delafossite copper tantalum nitride (R-3m, No. 166) ((10-10)-plane biaxial strain: -0.8%) was studied in PBE, where its harmonic mean of the directional hole effective masses equals 0.332 m₀, its energy difference ΔE with respect to the unstrained lattice equals 2.807 meV per atom and its average in-plane stress (σ_xx + σ_yy)/2 (tensile > 0) equals -3.919 GPa.